Computed values

Calculations on a 2D sheet of SnTe2Zn (bilayer, parallel stacking, Te over Zn) with HSEsol yield a calculated energy band gap of 0.8 eV.

Calculations on a 2D sheet of NbS2 (niobium disulfide) (double layer, interlayer rotation 180°, S at the Nb top site) with PBE+D3(BJ) yield a work function Φ of 6.1 eV.

With optB86b-vdW, we obtain for a 2D sheet of InTe (indium monotelluride) (parallel bilayer, Te-on-Te stacking) an EA of 4.2 eV.

With DFT-PBE, we obtain for TiW2 (space group Fmmm, no. 69) a V/N of 16 Å³/atom.

With revTPSS, we obtain for MoW3 (space group R-3m, no. 166) (remark: doubtful: it includes the strain energy of another functional's geometry) a formation energy per atom of 0.0 eV per atom.

Calculations on InLi2Sb (space group P4/mmm, no. 123) with MS2 yield a density of states within about 0.4 eV of the Fermi energy of 0.294 states/eV per atom.

With MACE-MPA-0 (machine-learned potential), we obtain for CoMnY (space group Imma, no. 74) a V/N of 16 Å³/atom.

With SevenNet-l3i5+D3(BJ) (machine-learned potential), we obtain for S4SnTi (space group P3m1, no. 156) a V/N of 21 Å³/atom.